Calculations on the reaction Ta((CH3)3CN)(N(CH3)2)2(NH)* → Ta((CH3)3CN)(N(CH3)2)2* + NH* on N-terminated ε-TaN(10-11) with rev-vdW-DF2 (remark: this method puts whole depositions too far uphill) yield an energy of reaction with all species adsorbed separately of -1.11 eV.
With rev-vdW-DF2, we obtain for the band of the Hf-Cl stretch of Cl bonded to Hf (one mode per cell) at the reacting site after the step HfCl4 → HfCl3* + Cl* on bare m-HfO2(-111) (A_cell = 1.3 nm²) (remark: such values missed their lab check in r2SCAN+rVV10; the product may have lower forms) an ω_harm of 389 cm^-1.
Calculations on the barium silicide BaSi2 (P6/mmm, No. 191) (r2SCAN lattice parameters and atomic positions) with PBEsol + Boltzmann transport with a constant mean free path (remark: the same calculation in r2SCAN missed its lab check; the lattice has imaginary phonons at 295 K in one or more functionals; so anisotropic that a polycrystal's value can lie far from the mean) yield a weak-field ordinary Hall coefficient at 295 K with the magnetic field along the a axis of -0.332 ×10⁻¹⁰ m³/C, a weak-field ordinary Hall constant at 295 K for a c-axis field (positive if hole-like) of -1.07 ×10⁻¹⁰ m³/C and a directional mean of the ordinary Hall coefficient for ωcτ ≪ 1 at 295 K (RH < 0 for electrons) of -0.579 ×10⁻¹⁰ m³/C.
Calculations on the H–H complex (H_{i}–H_{i}) in baddeleyite (O2Zr) (charge 0, C1 symmetry, local vibrational mode: the highest of 4, mainly a stretch of H-H) with PBEsol at r2SCAN's lattice yield a harmonic vibrational wavenumber of 3944 cm^-1.
With r2SCAN, we obtain for a free-standing 1.46 nm thick (100) film of PtAl (P213) (12 atomic layers, both faces Al/Pt-terminated and cut 0.92 Å above the next Al/Pt layer, 300 K, current along the more conductive in-plane <100> axis) (remark: not checked against measurements) a width-normalized ballistic conductance of 4.88 G₀/nm, a G_ballistic/A of 0.258 ×10¹⁵ S/m², a ballistic conductance per unit area relative to bulk of 1.28 and a (σ/τ)/(σ/τ)_bulk at equal constant τ of 1.17.
Calculations on gaseous RhS⁺ (quintet, cation of: rhodium monosulfide) with PBE0-D3(BJ)//ωB97X-D3(BJ) (remark: the triplet is spin-contaminated, so the true gap may differ much) yield a triplet–quintet electronic energy gap, E(triplet) − E(quintet) of 0.28 eV.
With r2SCAN, we obtain for a Ga atom (bonded to 4 O; 3.14 Å from the defect) at an O vacancy (charge 0; the missing O was bonded to 2 Ga and 1 Zn; nearest metals Ga at 1.3 Å, Zn at 1.9 Å, Ga at 2.5 Å, Ga at 3.1 Å and Zn at 3.4 Å) in InGaZnO4 with an amorphous structure (remark: not checked against measurements; a learned potential made the glass; with the core hole its sign may differ) an initial-state ΔBE(Ga 1s) vs. the Ga mean in the defect-free film of 0.09 eV and a Ga 1s BE shift (initial state only, same atom, defective minus pristine) of 0.11 eV.
With RPBE, we obtain for F2 adsorbed on bare W(110) (coverage 0.88 per nm², reacted: split into 2 × F (on W), 1 F-F bond opened) a shortest F-W bond length between adsorbate and surface of 2.16 Å.